Computed values

r2SCAN predicts that orthorhombic CaB₂C₆ (Fmm2) has a K_0 of 139 GPa.
r2SCAN predicts that TaRhGa (P63/mmc) has a C_abs/V of a small sphere in water (400–700 nm) of 12 μm²/μm³ and a C_abs/V of a small sphere in water (700–1350 nm) of 3.6 μm²/μm³.
r2SCAN gives LaPt4Zn (P-6m2) an elastic tensor component C11 of 255 GPa, an elastic tensor component C12 of 130 GPa, an elastic tensor component C13 of 117 GPa, an elastic tensor component C33 of 320 GPa and an elastic tensor component C44 of 31.3 GPa.
r2SCAN+U gives monoclinic MgUF₅ (C2/c) a ΔE_f of -3.85 eV atom⁻¹.